* BaMgCu [P4/nmm], (101) slab, slab thickness = 7.8 Å: r²SCAN average nearest-neighbor distance ⟨d<sub>NN</sub>⟩ 2.847 Å, film thickness measured between the outermost atomic centers 6.882 Å, separation of the closest pair of atoms 2.571 Å
* Hf<sub>2</sub>TaAu [P4/mmm], (110) slab, slab thickness = 11.8 Å: r²SCAN average nearest-neighbor distance ⟨d<sub>NN</sub>⟩ 2.865 Å, film thickness measured between the outermost atomic centers 9.391 Å, separation of the closest pair of atoms 2.751 Å
* TiRuSi [Pnma], (010) slab, slab thickness = 3.9 Å: r²SCAN average nearest-neighbor distance ⟨d<sub>NN</sub>⟩ 2.444 Å, film thickness measured between the outermost atomic centers 2.119 Å, separation of the closest pair of atoms 2.442 Å
* YGa6 [P4/nbm], (101) surface, 11.6 Å film: GGA-PBEsol average nearest-neighbor distance ⟨d<sub>NN</sub>⟩ 2.547 Å, film thickness measured between the outermost atomic centers 11.20 Å, separation of the closest pair of atoms 2.434 Å
* NiCu<sub>2</sub>Si [I-4m2], (100) slab, slab thickness = 9.0 Å: r²SCAN average nearest-neighbor distance ⟨d<sub>NN</sub>⟩ 2.387 Å, film thickness measured between the outermost atomic centers 7.225 Å, separation of the closest pair of atoms 2.277 Å
* V<sub>2</sub>MnPd<sub>6</sub> [C2/m], (001) slab, slab thickness = 7.7 Å: r²SCAN average nearest-neighbor distance ⟨d<sub>NN</sub>⟩ 2.591 Å, film thickness measured between the outermost atomic centers 6.819 Å, separation of the closest pair of atoms 2.571 Å
* MoFe<sub>2</sub>Al [Fm-3m], (110) slab, slab thickness = 6.1 Å: GGA-PBEsol (remark: not the ground state) average nearest-neighbor distance ⟨d<sub>NN</sub>⟩ 2.436 Å, film thickness measured between the outermost atomic centers 4.448 Å, separation of the closest pair of atoms 2.394 Å
* AgCu<sub>2</sub>Al [Pmmn], (100) slab, slab thickness = 6.4 Å: r²SCAN average nearest-neighbor distance ⟨d<sub>NN</sub>⟩ 2.622 Å, film thickness measured between the outermost atomic centers 4.551 Å, separation of the closest pair of atoms 2.592 Å
* Rh2Ni3 [R-3m], (10-11) surface, 8.9 Å film: GGA-PBEsol average nearest-neighbor distance ⟨d<sub>NN</sub>⟩ 2.449 Å, film thickness measured between the outermost atomic centers 8.267 Å, separation of the closest pair of atoms 2.368 Å
* AlB<sub>2</sub>P<sub>2</sub>As, (100) thin film, ≈9-Å-thick layer with the outermost As substituted by Sb, indices in the ordered crystal's lattice basis: GGA-PBEsol average nearest-neighbor distance ⟨d<sub>NN</sub>⟩ 2.052 Å, vertical height h between the lowest and highest atoms 7.664 Å, shortest interatomic distance between a substituted site and the remainder of the film 2.205 Å
* BaTeO<sub>4</sub> [P2<sub>1</sub>/c], (001) slab, slab thickness = 20.3 Å: HSE average nearest-neighbor distance ⟨d<sub>NN</sub>⟩ 2.010 Å, film thickness measured between the outermost atomic centers 18.20 Å, separation of the closest pair of atoms 1.827 Å
* Nb<sub>5</sub>In<sub>2</sub> [C2/m], (001) slab, slab thickness = 14.7 Å: r²SCAN average nearest-neighbor distance ⟨d<sub>NN</sub>⟩ 2.804 Å, film thickness measured between the outermost atomic centers 12.71 Å, separation of the closest pair of atoms 2.705 Å